Task: estimate the SCAN result for C8H6I4 [#2] (at 3 GPa).
Answer: hole conductivity effective mass (directional harmonic mean) 0.858 m_e

Task: estimate the HLE16 result for C16H11N3 [#2] (at 1 GPa).
Answer: hole conductivity effective mass (directional harmonic mean) 3.260 m_e

Task: estimate the GGA-PBEsol result for InGaZnO4 [R3m] (-3% biaxial strain in the (11-20) plane) (remark: doubtful).
Answer: hole conductivity effective mass (directional harmonic mean) 1.125 m_e

Q: What does r2SCAN+D3(BJ) give for 1T-HfS2 (-2% uniaxial strain along [0001])?
A: The hole conductivity effective mass (directional harmonic mean) is 0.737 m_e, the energy difference ΔE with respect to the unstrained lattice is 1.317 meV per atom and the tension-positive uniaxial stress is -0.872 GPa.

Q: What does TASK give for cubic NbNaO3 (remark: doubtful)?
A: The hole conductivity effective mass (directional harmonic mean) is 1.571 m_e.

Task: estimate the LDA result for CH4N2S [#14] (at 2 GPa).
Answer: hole conductivity effective mass (directional harmonic mean) 2.197 m_e

Task: estimate the r²SCAN result for KAgH3 [I4/mmm].
Answer: hole conductivity effective mass (directional harmonic mean) 0.201 m_e, G_Hill 14.67 GPa, E_VRH 35.65 GPa, stiffness matrix element C11 44.56 GPa and stiffness matrix element C12 3.77 GPa

Q: What does PBEsol+D3(BJ) give for a sheet of Sb2SeS2 (-1.5% biaxial strain in its plane)?
A: The hole conductivity effective mass (directional harmonic mean) is 0.650 m_e.

Task: estimate the rev-vdW-DF2 result for SnO [#87] (-1.2% biaxial strain in the (100) plane).
Answer: hole conductivity effective mass (directional harmonic mean) 0.944 m_e, energy difference ΔE with respect to the unstrained lattice 1.210 meV per atom and average in-plane stress (tensile positive) -0.609 GPa

Q: What does r2SCAN+rVV10 give for C6H14O5 [#5] (at 6 GPa)?
A: The hole conductivity effective mass (directional harmonic mean) is 1.790 m_e.

Q: What does r²SCAN give for RhAuS2 [#13]?
A: The hole conductivity effective mass (directional harmonic mean) is 0.221 m_e, the G_Hill is 39.29 GPa, the E_VRH is 105.8 GPa, the ν (Hill average) is 0.347 and the aggregate compressional wave velocity V_P is 4.531 km s⁻¹.

Task: estimate the LDA result for B-type Y2O3 (at 10 GPa).
Answer: hole conductivity effective mass (directional harmonic mean) 1.405 m_e

Task: estimate the mBEEF result for HgCuLiSiS4 [#82] (remark: doubtful).
Answer: hole conductivity effective mass (directional harmonic mean) 3.421 m_e

Q: What does HISS give for Sc2Sr2O5 [#123] (on the lattice of Sr2Lu2O5) (remark: doubtful)?
A: The hole conductivity effective mass (directional harmonic mean) is 1.185 m_e.

Q: What does GGA-PBEsol give for AgF2H [R-3m] (+1% biaxial strain in the (0001) plane) (remark: doubtful)?
A: The hole conductivity effective mass (directional harmonic mean) is 4.753 m_e.

Task: estimate the GGA-PBEsol result for Cs2TeAt6 [I4/mmm] (remark: doubtful).
Answer: hole conductivity effective mass (directional harmonic mean) 0.595 m_e

Q: What does mTASK give for HfTeSe4 [#12]?
A: The hole conductivity effective mass (directional harmonic mean) is 0.228 m_e.

Task: estimate the r2SCAN+D3(BJ) result for Mo2TiS8 [#164] (on the lattice of ZrMo2S8).
Answer: hole conductivity effective mass (directional harmonic mean) 0.844 m_e

Q: What does TASK give for SnY2Te4 [#8]?
A: The hole conductivity effective mass (directional harmonic mean) is 0.792 m_e.

Task: estimate the GGA-PBEsol result for Ra2SH2 [#139].
Answer: hole conductivity effective mass (directional harmonic mean) 0.575 m_e, G_Hill 16.50 GPa, E_VRH 43.24 GPa, stiffness matrix element C11 75.72 GPa and stiffness matrix element C12 14.16 GPa

Q: What does HLE17 give for NaHS [#39] (on the lattice of AgHS)?
A: The hole conductivity effective mass (directional harmonic mean) is 1.605 m_e.

Q: What does r2SCAN+D3(BJ)-ATM give for BeRb4AsP [#1] (remark: doubtful)?
A: The hole conductivity effective mass (directional harmonic mean) is 1.975 m_e.

Task: estimate the rVV10 result for Cl [Pbca] (at 2 GPa) (remark: doubtful: it relaxed to a cell whose proportions differ from the given one's by over 8%).
Answer: hole conductivity effective mass (directional harmonic mean) 1.702 m_e

Q: What does rev-vdW-DF2 give for Sn3PtS8 [P-3m1]?
A: The hole conductivity effective mass (directional harmonic mean) is 2.093 m_e.

Q: What does SG4 give for C4H9N5 [#15] (-1.5% biaxial strain in the (001) plane, other dimensions held) (remark: doubtful)?
A: The hole conductivity effective mass (directional harmonic mean) is 3.379 m_e.

Task: estimate the GGA-PBEsol result for CuBaTeF [#129] (on the lattice of BaCuSeF).
Answer: hole conductivity effective mass (directional harmonic mean) 0.395 m_e

Q: What does HSE12s give for C9H6FNO3Te [P-1] (remark: doubtful)?
A: The hole conductivity effective mass (directional harmonic mean) is 2.949 m_e.

Q: What does GGA-PBEsol give for Nb2KCsO6 [#38] (remark: doubtful)?
A: The hole conductivity effective mass (directional harmonic mean) is 1.660 m_e.

Task: estimate the HSE06 result for TiCr2CdO6 [#146] (remark: doubtful).
Answer: hole conductivity effective mass (directional harmonic mean) 2.668 m_e

Q: What does GGA-PBEsol give for Cd3MgSSe3 [#156] (-4.5% biaxial strain in the (0001) plane)?
A: The hole conductivity effective mass (directional harmonic mean) is 0.266 m_e, the energy difference ΔE with respect to the unstrained lattice is 30.64 meV per atom and the average in-plane stress (tensile positive) is -4.083 GPa.

Task: estimate the r2SCAN+D3(BJ) result for bismuthinite (Bi2S3) (-1% uniaxial strain along [001]).
Answer: hole conductivity effective mass (directional harmonic mean) 2.167 m_e, energy difference ΔE with respect to the unstrained lattice 0.480 meV per atom and tension-positive uniaxial stress -0.584 GPa

Q: What does GGA-PBEsol give for Ti2P2O9 [#14] (-1.6% uniaxial strain along [010]) (remark: doubtful)?
A: The hole conductivity effective mass (directional harmonic mean) is 5.328 m_e.